Simulation summary

Task: estimate the r2SCAN+rVV10 result for the reaction Ge-H* + ZrCp(NMe2)3 → Ge-NMe2* + ZrH(C5H5)(NMe2)2 (ligand's swap with surface hydrogen) on Ge(100)-(2×1)-H with singly H-terminated dimer atoms (1.28 nm² surface cell) (remark: not checked against measurements).
Answer: adsorption energy before reaction (negative if bound) -0.68 eV, reaction energy (from the separated reactants to the separated products) 0.72 eV, reaction energy (from the separated reactants to the adsorbed products, before desorption) 0.18 eV and desorption energy of the gaseous product 0.55 eV

Q: What does r2SCAN meta-GGA give for the C-Se pair (CP–SeP) in zinc-blende InP (space group F-43m, no. 216) (charge 0, Cs symmetry, local vibrational mode: the highest of 3, mainly a stretch of In-C)?
A: The harmonic wavenumber is 549 cm-1, the harmonic wavenumber (64-site cell, one k-point) is 548 cm-1 and the harmonic wavenumber (¹³C in place of ¹²C at the defect's C) is 528 cm-1.

Q: What does r2SCAN on r2SCAN+rVV10 geometries give for one NO molecule in low-density a-SiO2 (most favorable site in one cell, center to nearest glass atom 3.27 Å before insertion, shortest contact after insertion 3.06 Å for N–O) (remark: not checked against measurements; the glass is a bond-switching model; the search can miss sites where the gas takes an electron or reacts)?
A: The solution energy (from the free gas, negative if bound) is -0.15 eV.

Q: What does HSE06 hybrid DFT give for an N atom (bonded to 1 H at 1.01 Å and 2 Si at 1.69 to 1.73 Å; 3.2 Å from the defect's centre; 5.0 Å into the amorphous Si3N4 from the other interface) at an N vacancy (charge 0; spin moment 1 μB; 4.2 Å into the amorphous Si3N4 from the interface) in a stack of (111)Si/Si3N4 structure (remark: one small model of the interface; atoms move off their sites)?
A: The intrinsic-atomic-orbital (IAO) charge of N (ground state) is -1.02 e.